DFT results

Q: What does r²SCAN+rVV10 with independent particles and HSE06's gap, at long wavelengths give for RbNbO2Cl2 (P21/m) (gap: HSE06, wavelength: 589, thickness: 500)?
A: The static refractive index in the independent-particle approximation is 1.92 and the zero-frequency birefringence at the independent-particle level is 0.100.

Q: What does r²SCAN with independent particles and HSE06's gap, at long wavelengths give for BaS₂ (I4/mcm) (gap: HSE06, wavelength: 589, thickness: 500)?
A: The static refractive index in the independent-particle approximation is 2.21 and the zero-frequency birefringence at the independent-particle level is 0.173.

Q: What does r²SCAN with independent particles and G0W0's gap, at long wavelengths give for InZrCl₄F (C2/m) (gap: G0W0, wavelength: 230, thickness: 500)?
A: The static refractive index in the independent-particle approximation is 1.83 and the zero-frequency birefringence at the independent-particle level is 0.189.

Task: estimate the r²SCAN+rVV10 with independent particles and HSE06's gap, at long wavelengths result for ZrSn₂SeS₅ (P3m1) (gap: HSE06, wavelength: 589, thickness: 500).
Answer: static refractive index in the independent-particle approximation 2.83 and zero-frequency birefringence at the independent-particle level 0.273

Task: estimate the r²SCAN+rVV10 with independent particles and G0W0's gap, at long wavelengths result for LiGeBr₃ (R3̄) (gap: G0W0, wavelength: 589, thickness: 500).
Answer: static refractive index in the independent-particle approximation 2.10 and zero-frequency birefringence at the independent-particle level 0.005

Q: What does r²SCAN with independent particles and HSE06's gap, at long wavelengths give for Mg3MoO6 (R3) (gap: HSE06, wavelength: 589, thickness: 500)?
A: The static refractive index in the independent-particle approximation is 2.12 and the zero-frequency birefringence at the independent-particle level is 0.031.

Q: What does r²SCAN with independent particles and HSE06's gap, at long wavelengths give for BaAg2S2 (P-3m1) (gap: HSE06, wavelength: 589, thickness: 500)?
A: The static refractive index in the independent-particle approximation is 2.47 and the zero-frequency birefringence at the independent-particle level is 0.006.

Task: estimate the r²SCAN with independent particles and G0W0's gap, at long wavelengths result for Li₂Tl₂SiO₄ (C2) (gap: G0W0, wavelength: 589, thickness: 500).
Answer: static refractive index in the independent-particle approximation 1.92 and zero-frequency birefringence at the independent-particle level 0.087